Computed values

Experiment gives MgO2 (Pa-3) a formation enthalpy of -148.9 kcal/mol (298 K). With MACE-MPA-0+D3(BJ) (machine-learned potential), we obtain for MgO2 [Pa-3] a formation energy of -1.93 eV atom⁻¹.
With PET-OMat-S (machine-learned potential), we obtain for the Ti-Ru-Al compound TiRu<sub>4</sub>Al<sub>3</sub> [P4/mmm, #123] a compression modulus of 200 GPa.